Computed values

With rev-vdW-DF2, we obtain for the band of the Si-H stretch of SiH bonded to three Si (one mode per cell) at the reacting site before the step Si-H* + HfCl4 → Si-HfCl3* + HCl on H-passivated Si(110) surface with one H bonded to each top-layer Si (slab model with a cell area of 1.3 nm²) a harmonic frequency of 2071 1/cm.